According to r²SCAN, triclinic S24Sc23Se24Sn in P1, no. 1 has a magnetization M of 0.00 μ_B/atom.